Calculated properties

compound & space group & system & method & remark & substitution energy E$_{sub}$ [eV] \\
\hline
D022 niobium trialuminide & - & point defect Rh$_{\mathrm{Al}}$ (site 2 of 2), 1 in every 27 substituted & GAM & doubtful: it includes the strain energy of another functional's geometry & 0.22 \\
Au3Cu & Pm-3m & Sc substituting for Au, 1 in 24 & N12 & doubtful: it includes the strain energy of another functional's geometry & -1.54 \\
Si4CGe3 & I-42m & B substituting for C, 1 in 8 & HSE06 & doubtful: it includes the strain energy of another functional's geometry & 0.27 \\
hexagonal Sr$_4$Pd$_5$Zn$_3$ & P$\bar{6}$m2 & point defect Hg$_{\mathrm{Zn}}$ (site 2 of 2), 1 in every 9 substituted & r2SCAN & - & -0.16 \\
RhNiAl2 & P4/mmm & Si substituting for Al (site 1 of 2), 1 in 12 & r2SCAN & - & 0.78 \\
L10 AuCu & - & point defect Pt$_{\mathrm{Cu}}$, 1 in every 16 substituted & r2SCAN & - & 0.09 \\
tetragonal NbRuNiAl & I$\bar{4}$m2 & point defect Co$_{\mathrm{Ru}}$, 1 in every 8 substituted & HSE06 & doubtful: it includes the strain energy of another functional's geometry & 0.74 \\
PdTaF$_6$ & - & point defect Cl$_{\mathrm{F}}$ (site 1 of 2) in a sheet, 1 in every 24 substituted & r2SCAN+rVV10 & - & 1.86 \\
monoclinic Ba$_3$NF$_3$ & P2$_1$/m & point defect As$_{\mathrm{N}}$, 1 in every 4 substituted & HSE06 & - & -0.81 \\
karrooite (MgTi2O5) & Cmcm & Ir substituting for Mg, 1 in 6 & PBEsol & - & 7.70 \\
Zr3NbO & R-3m & F substituting for O, 1 in 7 & PBEsol & - & 2.53 \\
tetragonal dihafnium silicide (Hf$_2$Si) & I4/mcm & point defect Ag$_{\mathrm{Hf}}$, 1 in every 16 substituted & r2SCAN & - & 2.66 \\
6R-TaSe2 & R3m & Si substituting for Se (site 3 of 4), 1 in 16 & r2SCAN+D3(BJ) & - & 2.82 \\
orthorhombic HfZr$_3$N$_2$ & Cmmm & point defect Mo$_{\mathrm{Hf}}$, 1 in every 4 substituted & GAM & - & 1.51 \\
YScN2 & C2 & S substituting for N (site 1 of 3), 1 in 24 & rev-vdW-DF2 & doubtful: it includes the strain energy of another functional's geometry & 0.09 \\
beta-lithium orthotantalate & - & point defect Ru$_{\mathrm{Ta}}$, 1 in every 4 substituted & LDA & doubtful: it includes the strain energy of another functional's geometry & 7.61 \\
MAX-phase Ti$_2$AlN & - & point defect Mo$_{\mathrm{Al}}$, 1 in every 8 substituted & HSE06 & - & 1.40 \\
cubic MgIrAgIn & F$\bar{4}$3m & point defect Cu$_{\mathrm{Ag}}$, 1 in every 8 substituted & PBEsol & - & 0.14 \\
trigonal ZrSn$_3$S$_6$Se$_2$ & P3m1 & point defect Te$_{\mathrm{Se}}$ (next to 3 Zr), 1 in every 6 substituted & GAM & doubtful: it includes the strain energy of another functional's geometry & 0.68 \\
Ruddlesden-Popper strontium orthotitanate & - & point defect Ce$_{\mathrm{Sr}}$, 1 in every 10 substituted & SevenNet-0 (machine-learned potential) & - & -0.61 \\
rhombohedral gallium(II) sulfide (GaS) & R$\bar{3}$m & point defect Ir$_{\mathrm{S}}$, 1 in every 14 substituted & rVV10 & - & 3.64 \\
hexagonal TaWMo$_2$Se$_8$ & P$\bar{6}$m2 & point defect Hf$_{\mathrm{Mo}}$, 1 in every 6 substituted & r2SCAN+rVV10 & - & -0.88 \\
cubic Ir$_7$Ga & Fm$\bar{3}$m & point defect Zn$_{\mathrm{Ga}}$, 1 in every 4 substituted & r2SCAN+SOC & - & 0.27 \\
triclinic TaNb$_5$As$_2$P$_4$ & P1 & point defect Zr$_{\mathrm{Ta}}$, 1 in every 4 substituted & PET-MAD-S 1.6 (machine-learned potential) & - & -0.88 \\
trigonal GaAl$_5$As$_5$Sb & P3m1 & point defect Se$_{\mathrm{Sb}}$, 1 in every 4 substituted & HSE06 & doubtful: it includes the strain energy of another functional's geometry & -0.32 \\
cubic Zr$_6$GaBi & Pm$\bar{3}$ & point defect Hg$_{\mathrm{Ga}}$, 1 in every 4 substituted & HSE06 & - & 0.23 \\
Cd8Se5Te3 & Pm & Cl substituting for Se (site 1 of 5), 1 in 10 & PET-OMAD-S (machine-learned potential) & - & 0.00 \\
monoclinic niobium diarsenide (NbAs$_2$) & C2/m & point defect Zn$_{\mathrm{As}}$ (8-fold site), 1 in every 24 substituted & MACE-MPA-0 (machine-learned potential) & - & 1.71 \\
trigonal SrRu$_2$O$_6$ & P$\bar{3}$1m & point defect F$_{\mathrm{O}}$, 1 in every 18 substituted & rev-vdW-DF2 & doubtful: it includes the strain energy of another functional's geometry & -0.67 \\
hexagonal Zr$_5$InPb$_3$ & P6$_3$/mcm & point defect Sn$_{\mathrm{In}}$, 1 in every 4 substituted & SOGGA & - & -0.70 \\
zinc molybdate (ZnMoO$_4$) & - & point defect Cd$_{\mathrm{Zn}}$ in a sheet, 1 in every 6 substituted & LDA & doubtful: it includes the strain energy of another functional's geometry & 0.91 \\
tetragonal GaAl$_4$As$_2$Sb$_3$ & I$\bar{4}$m2 & point defect Ge$_{\mathrm{Ga}}$, 1 in every 5 substituted & r2SCAN+SOC & doubtful: it includes the strain energy of another functional's geometry & 1.58 \\